Calculated properties

crystal  system  functional  remark  result
a-HfO2/a-In3GaZn2O8 stack  Zn atom (bonded to 5 O at 1.89 to 2.25 Å; 3.0 Å from the defect's centre; 1.1 Å into the amorphous In3GaZn2O8 from the interface) at an O vacancy with added NH (charge +6; 0.7 Å into the amorphous In3GaZn2O8 from the interface) in a stack  HSE06 ΔSCF  atoms' shifts narrowly missed their lab check; one small model of the interface; includes a wider rearrangement of the stack; atoms move off their sites; the passivant doesn't stay bonded at the defect; a lower structure may be missing  core-level Zn 2p binding-energy shift (relative to the mean line inside the amorphous In3GaZn2O8 without the defect) 1.40 eV
third intermediate in the aqueous cleavage of the Si-O bond of SiF3-OSiH3 (a cluster model of SiO2) by water (helped by acetic acid)  3 further explicit waters, etchant at 1 mol/L, associative path; at this point: adduct  B3LYP-D4/C-PCM  -  Si-O distance (bond to the leaving group) 1.906 Å
the reaction Al(CH3)2* → Al(CH3)* + CH3* on Al-terminated Ni2Al3(10-11)  -  harmonic transition-state theory on optB88-vdW//rev-vdW-DF2  the same calculation in rev-vdW-DF2 missed its lab check on barriers  log10 of the forward rate constant in s⁻¹ (200 °C) 12.9; log10 of the forward rate constant in s⁻¹ (300 °C) 12.9; log10 of the forward rate constant in s⁻¹ (400 °C) 12.9; log10 of the backward rate constant in s⁻¹ (300 °C, per site at unit coverages) 6.0
elementary step CH2* → H* + CH* on an Si-terminated MnP-type RhSi(011) slab (lattice setting b < a < c) carrying 12.6 preadsorbed Si per nm²  1.58 nm² cell  rev-vdW-DF2  not checked against measurements; the search may have missed a lower arrangement of the layer  reaction energy (each species adsorbed separately) -0.41 eV